ScAlN2 (scandium aluminum nitride) in Pmmn by GGA-PBEsol (remark: without LO-TO splitting) → highest Γ-point phonon frequency 683 cm-1
VHg2 intermetallic in I4/mmm by HSE (remark: doubtful: the cell isn't fully relaxed) → computed electronic band gap 0.00 eV
Li2HgSnSeTe3 in Cm, +2.4% uniaxial strain along [010] by r²SCAN → elastic strain energy 2.236 meV per atom, uniaxial stress σ (positive in tension) 0.951 GPa
In2Al4P5Sb in P3m1 by PET-OMAD-S (machine-learned potential) → single-crystal elastic constant C44 28.79 GPa, Poisson's ratio νH in the Hill approximation 0.298, empirical-model Hv 4.923 GPa, polycrystalline P-wave velocity 5.581 km/s, polycrystalline shear wave velocity 2.993 km/s, ΘD (elastic) 348.1 K
SrZn3Al4 intermetallic in P4/mmm by r2SCAN+SOC → volume 19.2 Å3/atom
RbMgAgTe2 (rubidium magnesium silver telluride) in I-4m2, +0.5% uniaxial strain along [001] by r²SCAN → volume 32.4 Å3/atom
MnFe2Ga intermetallic in Fm-3m by GGA-PBEsol (remark: not the ground state) → net magnetization 0.51 Bohr magnetons per atom
RhNi2Ag3 intermetallic in P4/mmm, on the lattice of RhNi2Zn3 by r²SCAN (remark: without LO-TO splitting) → highest Γ-point phonon frequency 306 cm-1
MnPtNi2 intermetallic in I-4m2 by TASK → computed electronic band gap 0.00 eV
SrCdCu4O6 (strontium cadmium copper oxide) in Pmm2, +1.2% biaxial strain in the (001) plane by r²SCAN → longest Cd–neighbour distance in the first coordination sphere 2.547 angstrom, εzz (z normal to the (001) plane) -1.373 %
Sr4Se3Te in I4/mmm, on the lattice of Ba4Se3Te by GGA-PBEsol → lowest zone-center optical phonon frequency (negative if imaginary) 56.32 cm-1, average high-frequency dielectric constant 5.287, directionally averaged long-wavelength refractive index 2.299, birefringence n∥ − n⊥ relative to the optic axis -0.001
LaZr3 in P-6m2 by GGA-PBEsol → near-Fermi-level density of states (DOS, window half-width ≈ 0.2 eV) 1.125 states/eV per atom, Fermi-surface average of vF 2.810 10⁵ m/s, GH 24.52 GPa, E_VRH 65.94 GPa, single-crystal elastic constant C11 119.2 GPa, single-crystal elastic constant C12 46.06 GPa